Task: estimate the the RPA on the bulk modulus (on r2SCAN's orbitals) result for orthorhombic La3 Ni4 Si4 (Immm, #71).
Answer: B0 (RPA) 108 GPa

Task: estimate the the RPA on the bulk modulus (on r2SCAN's orbitals) result for tetragonal As1 F1 Sr1 Zn1 (P4/nmm, #129).
Answer: B0 (RPA) 58.8 GPa